Simulation summary

- LaMn2O5 [Pbam, #55]: r2SCAN+U shifted to the HSE06 gap long-wavelength index of refraction 2.25, high-frequency relative permittivity 5.06, refractive index at 589 nm 2.35, Δn (long-wavelength limit) 0.158, Δn(589 nm) 0.178, Abbe number (ν_d) 16
- CsPmCr2O8 [P-3m1, #164]: DFT-HSE06 (remark: 4f levels left out) calculated direct band gap 4.07 eV
- LaMn2Al9 [P6/mmm]: DFT-r2SCAN real permittivity ε′ at 633 nm 1.6, imaginary part of the relative permittivity at 633 nm 33
- Ca4MgRu [C2/c]: DFT-r2SCAN Ca 3d projected DOS at the Fermi level (states/eV per Ca atom) 0.47, Ru 4d projected DOS at the Fermi level (states/eV per Ru atom) 0.77
- Y2RhAuGa4 [Amm2, #38]: DFT-r2SCAN real permittivity ε′ at 633 nm 0.14, imaginary part of the relative permittivity at 633 nm 22
- Sc10RuAl3 [P6_3/mmc, #194]: DFT-r2SCAN magnetic moment per atom 0.0 μB per atom
- Y4MgAg3 [Pmmm]: DFT-r2SCAN cell volume per atom 25 Å³/atom
- Hf2AuAl3 [Fmmm]: DFT-r2SCAN number of 5d electrons per hafnium atom in filled states 3.2, Hf 5d-band center vs. E_F (occupied states) -2.47 eV, number of 5d electrons per gold atom in filled states 9.5, Au 5d-band center vs. E_F (occupied states) -5.87 eV, number of 3p electrons per aluminum atom in filled states 2.3, Al 3p-band center vs. E_F (occupied states) -3.66 eV
- C30H38N6O2 [P-1]: r2SCAN+rVV10 hole mass 17° off the bc-plane normal 0.97 m₀, effective mass of holes at 22° to the ac-plane normal 11 m₀, valence-band hole effective mass at an angle of 17° to c 24 m₀
- Be2As2O7 [C2/c, #15]: DFT-r2SCAN effective electron mass at 8° to the c direction 0.54 m₀, m_n* at 8° to the bc-plane normal 0.57 m₀, b-axis electron effective mass 0.64 m₀
- Cu5Au2Si [I4/mmm, #139]: DFT-r2SCAN electronic density of states at the Fermi level N(E_F) 0.28 per eV per atom
- Ag2BiSnSe4 [R3m, #160]: DFT-r2SCAN NN Ag–Se separation 2.72 Å, NN Sn–Se separation 2.84 Å, NN Bi–Se separation 2.92 Å